DFT results

| crystal | symmetry | method | remark | result |
|---|---|---|---|---|
| Ti3RePt2 | #123 | PET-OMat-S (machine-learned potential) | - | C44 74.75 GPa; Hill-averaged Poisson ratio 0.335; polycrystalline P-wave velocity 4.788 km/s; speed of sound (shear waves, polycrystal) 2.387 km/s; Debye temperature from elastic wave velocities 318.8 K |
| Rb2AuBr | P4/mmm | PET-OMat-S (machine-learned potential) | - | C44 5.90 GPa; Hill-averaged Poisson ratio 0.247; polycrystalline P-wave velocity 2.148 km/s; speed of sound (shear waves, polycrystal) 1.245 km/s; Debye temperature from elastic wave velocities 123.2 K |
| CsMgSb | #129 | PET-OMat-S+D3(BJ) (machine-learned potential) | - | C44 8.29 GPa; Hill-averaged Poisson ratio 0.254; polycrystalline P-wave velocity 2.906 km/s; speed of sound (shear waves, polycrystal) 1.670 km/s; Debye temperature from elastic wave velocities 168.4 K |
| Hg4S3Te | #115 | Stillinger-Weber (force field) | - | C44 25.05 GPa; Hill-averaged Poisson ratio 0.354; polycrystalline P-wave velocity 3.282 km/s; speed of sound (shear waves, polycrystal) 1.561 km/s; Debye temperature from elastic wave velocities 174.3 K |
| TiPtAl2 | #123 | PET-OMat-S (machine-learned potential) | - | C44 95.72 GPa; Hill-averaged Poisson ratio 0.324; polycrystalline P-wave velocity 5.021 km/s; speed of sound (shear waves, polycrystal) 2.561 km/s; Debye temperature from elastic wave velocities 342.6 K |
| HgCd4Se2Te3 | R3m | SevenNet-0 (machine-learned potential) | - | C44 9.07 GPa; Hill-averaged Poisson ratio 0.375; polycrystalline P-wave velocity 2.910 km/s; speed of sound (shear waves, polycrystal) 1.300 km/s; Debye temperature from elastic wave velocities 135.0 K |
| HfTiFe4 | #216 | DFT-PBEsol | doubtful | C44 99.60 GPa; largest local magnetic moment (spin contribution) 1.700 Bohr magnetons; Hill-averaged Poisson ratio 0.303; polycrystalline P-wave velocity 5.520 km/s; speed of sound (shear waves, polycrystal) 2.933 km/s; Debye temperature from elastic wave velocities 415.9 K |
| ZrRu2Si2 | #139 | PET-OMat-S (machine-learned potential) | - | C44 68.49 GPa; Hill-averaged Poisson ratio 0.316; polycrystalline P-wave velocity 6.258 km/s; speed of sound (shear waves, polycrystal) 3.243 km/s; Debye temperature from elastic wave velocities 431.6 K |
| La2PSe | #166 | PET-OMAD-S (machine-learned potential) | - | C44 54.51 GPa; Hill-averaged Poisson ratio 0.303; polycrystalline P-wave velocity 4.293 km/s; speed of sound (shear waves, polycrystal) 2.280 km/s; Debye temperature from elastic wave velocities 252.1 K |
| Nb4GaC2P | P-6m2 | PET-MAD-S 1.6 (machine-learned potential) | - | C44 142.4 GPa; Hill-averaged Poisson ratio 0.261; polycrystalline P-wave velocity 6.753 km/s; speed of sound (shear waves, polycrystal) 3.843 km/s; Debye temperature from elastic wave velocities 526.1 K |
| TaNbSi2As2 | P4mm | PET-OMat-S (machine-learned potential) | - | C44 97.24 GPa; Hill-averaged Poisson ratio 0.235; polycrystalline P-wave velocity 6.022 km/s; speed of sound (shear waves, polycrystal) 3.546 km/s; Debye temperature from elastic wave velocities 460.7 K |
| Ta2Ti3CN4 | #187 | PET-OMat-S (machine-learned potential) | - | C44 123.0 GPa; Hill-averaged Poisson ratio 0.242; polycrystalline P-wave velocity 7.382 km/s; speed of sound (shear waves, polycrystal) 4.304 km/s; Debye temperature from elastic wave velocities 650.3 K |
| Zr4CSb2P | #164 | PET-OMat-S (machine-learned potential) | - | C44 101.9 GPa; Hill-averaged Poisson ratio 0.271; polycrystalline P-wave velocity 5.613 km/s; speed of sound (shear waves, polycrystal) 3.147 km/s; Debye temperature from elastic wave velocities 386.2 K |
| LuIn6GaN8 | #156 | PET-OMAD-S (machine-learned potential) | - | C44 44.66 GPa; Hill-averaged Poisson ratio 0.331; polycrystalline P-wave velocity 5.311 km/s; speed of sound (shear waves, polycrystal) 2.667 km/s; Debye temperature from elastic wave velocities 360.4 K |
| Ta3Cu | #123 | EAM (force field) | - | C44 77.31 GPa; Hill-averaged Poisson ratio 0.340; polycrystalline P-wave velocity 3.707 km/s; speed of sound (shear waves, polycrystal) 1.825 km/s; Debye temperature from elastic wave velocities 239.7 K |
| BaPdZn3 | #107 | PET-OMAD-S (machine-learned potential) | - | C44 25.26 GPa; Hill-averaged Poisson ratio 0.354; polycrystalline P-wave velocity 3.360 km/s; speed of sound (shear waves, polycrystal) 1.596 km/s; Debye temperature from elastic wave velocities 194.3 K |
| Cd3ZnSTe3 | P3m1 | PET-OMat-S+D3(BJ) (machine-learned potential) | - | C44 10.83 GPa; Hill-averaged Poisson ratio 0.360; polycrystalline P-wave velocity 3.376 km/s; speed of sound (shear waves, polycrystal) 1.581 km/s; Debye temperature from elastic wave velocities 169.5 K |
| BaRh2GaAs | I4mm | SevenNet-0 (machine-learned potential) | - | C44 22.96 GPa; Hill-averaged Poisson ratio 0.344; polycrystalline P-wave velocity 3.206 km/s; speed of sound (shear waves, polycrystal) 1.563 km/s; Debye temperature from elastic wave velocities 188.0 K |
| Zr2CuAl2 | P4/mbm | PET-OMat-S (machine-learned potential) | doubtful: the cell is unstable against strain in DFT | C44 103.0 GPa; Hill-averaged Poisson ratio 0.281 |
| ZrNb3Al2C2 | #156 | DFT-PBEsol | - | C44 131.7 GPa; Hill-averaged Poisson ratio 0.226; polycrystalline P-wave velocity 7.203 km/s; speed of sound (shear waves, polycrystal) 4.286 km/s; Debye temperature from elastic wave velocities 574.1 K |
| KLiIn2Se4 | #82 | PET-OMat-S (machine-learned potential) | doubtful: it relaxed to a cell whose proportions differ from the given one's by over 8% | C44 11.24 GPa; Hill-averaged Poisson ratio 0.366; polycrystalline P-wave velocity 2.854 km/s; speed of sound (shear waves, polycrystal) 1.312 km/s; Debye temperature from elastic wave velocities 139.1 K |
| TaMo | Fd-3m | DFT-r2SCAN | - | C44 42.80 GPa; Hill-averaged Poisson ratio 0.385; polycrystalline P-wave velocity 4.799 km/s; speed of sound (shear waves, polycrystal) 2.076 km/s; Debye temperature from elastic wave velocities 273.0 K |
| Li2InAlSe4 | #82 | PET-MAD-S 1.6 (machine-learned potential) | - | C44 26.27 GPa; Hill-averaged Poisson ratio 0.289; polycrystalline P-wave velocity 3.873 km/s; speed of sound (shear waves, polycrystal) 2.111 km/s; Debye temperature from elastic wave velocities 240.6 K |
| GeGaSbSe | #156 | SevenNet-l3i5+D3(BJ) (machine-learned potential) | - | C44 12.80 GPa; Hill-averaged Poisson ratio 0.298 |
| CaZrO3 | R3c | PET-OMAD-S (machine-learned potential) | - | C44 73.96 GPa; Hill-averaged Poisson ratio 0.289; polycrystalline P-wave velocity 7.277 km/s; speed of sound (shear waves, polycrystal) 3.961 km/s; Debye temperature from elastic wave velocities 558.9 K |
| LaIr2GeSi | #107 | PET-OMat-S (machine-learned potential) | - | C44 88.43 GPa; Hill-averaged Poisson ratio 0.237; polycrystalline P-wave velocity 4.677 km/s; speed of sound (shear waves, polycrystal) 2.746 km/s; Debye temperature from elastic wave velocities 343.5 K |
| Co2AuCu | P4/mmm | PET-OMat-S (machine-learned potential) | - | C44 86.11 GPa; Hill-averaged Poisson ratio 0.347; polycrystalline P-wave velocity 4.490 km/s; speed of sound (shear waves, polycrystal) 2.171 km/s; Debye temperature from elastic wave velocities 308.8 K |
| HgZn2In2O6 | #160 | MACE-MPA-0 (machine-learned potential) | doubtful: the cell is unstable against strain in DFT | C44 18.55 GPa; Hill-averaged Poisson ratio 0.391; polycrystalline P-wave velocity 4.772 km/s; speed of sound (shear waves, polycrystal) 2.017 km/s; Debye temperature from elastic wave velocities 280.1 K |
| Sc2RuIr | #225 | DFT-PBEsol | - | C44 72.75 GPa; Hill-averaged Poisson ratio 0.300; polycrystalline P-wave velocity 5.299 km/s; speed of sound (shear waves, polycrystal) 2.831 km/s; Debye temperature from elastic wave velocities 373.5 K |
| zinc carbodiimide | #166 | PET-OMAD-S (machine-learned potential) | - | C44 7.49 GPa; highest phonon frequency at q = 0 for the cell used in the calculation 2056 cm-1; Hill-averaged Poisson ratio 0.389 |
| PdInAu2Sn2 | #160 | MACE-MPA-0 (machine-learned potential) | - | C44 5.49 GPa; Hill-averaged Poisson ratio 0.459; polycrystalline P-wave velocity 2.615 km/s; speed of sound (shear waves, polycrystal) 0.718 km/s; Debye temperature from elastic wave velocities 85.04 K |
| HfZr2S4Se2 | P-3m1 | PET-OMat-S+D3(BJ) (machine-learned potential) | - | C44 14.64 GPa; Hill-averaged Poisson ratio 0.223 |